First-principles data

an unsupported (100) nanosheet comprising 6 cationic layers of orthorhombic Pca21-HfO<sub>2</sub> (c-polar, 1×2 surface cell (51 Å²), clean faces, 1 Al_Hf + 1 F_O, both at the second cation layer) was studied in r²SCAN on r²SCAN+rVV10 geometries (remark: not checked against measurements; includes a lasting rearrangement of the host), where its energy of solution per Al ion, corundum and HF taken up, monoclinic HfO<sub>2</sub> and H<sub>2</sub>O given off equals -0.689 eV per Al and its dopant-induced shift in the vacuum-level step ΔE<sub>vac</sub> (dopant side minus far side) equals 0.41 eV.